We ran PBEsol on Zn4CdSe3Te2 (space group Cm, monoclinic) (remark: doubtful) and found that its hole mass (harmonic mean over directions) is 0.190 m_e.
We ran mTASK on SrSnO3 (space group Imma) (+3.6% uniaxial strain along [010], other dimensions held) (remark: doubtful) and found that its hole mass (harmonic mean over directions) is 1.683 m_e.
When In2YRbI6 (space group R3, rhombohedral) is calculated with HLE17, the hole mass (harmonic mean over directions) is 1.065 m_e.
We ran r2SCAN on HgRbCsTe (space group P4222, tetragonal) and found that its hole mass (harmonic mean over directions) is 0.868 m_e and its energy relative to the F-43m order is -5.057 meV/atom.